Computed values

Task: estimate the AM05 result for GaIn5Sb5As in P3m1, No. 156.
Answer: calculated bandgap energy 0.00 eV

Q: What does HSE06 hybrid DFT give for GaIn3P3Sb in Pmm2, No. 25?
A: The calculated bandgap energy is 0.48 eV.

Q: What does DD-r2SCANH give for Al6InP4Sb3 in Cm, No. 8?
A: The calculated bandgap energy is 1.07 eV.

Q: What does HSE06+D3 give for ZrP2O6F2 in P-3m1, No. 164?
A: The calculated bandgap energy is 6.09 eV.

Q: What does TM give for SrCaRh4Sn4 in Cmmm (+3% uniaxial strain along [001], other dimensions held)?
A: The calculated bandgap energy is 0.00 eV.

Q: What does HSE06 hybrid DFT give for Ga6PdLa in P4/mmm, No. 123?
A: The calculated bandgap energy is 0.00 eV.

Task: estimate the HISS result for B4AlPSb4 in R3m, No. 160.
Answer: calculated bandgap energy 0.00 eV

Q: What does GW (G₀W₀@r2SCAN) give for CaSrF4 in Cmmm, No. 65?
A: The calculated bandgap energy is 10.32 eV.

Q: What does r2SCAN+D3(BJ) give for Ga2In2SSe3 in Pm, No. 6 (under biaxial strain of -1% in the (001) plane)?
A: The calculated bandgap energy is 1.31 eV.

Q: What does HSE06 hybrid DFT give for Sr2IBr3 in P-4m2, No. 115 (at the lattice parameters of Ba2IBr3)?
A: The calculated bandgap energy is 4.40 eV.

Task: estimate the HSE06 hybrid DFT result for HgK2BrCl3 in Cm, No. 8.
Answer: calculated bandgap energy 3.49 eV

Q: What does GGA-PBEsol give for AlBAs2 in P-4m2, No. 115?
A: The calculated bandgap energy is 0.41 eV.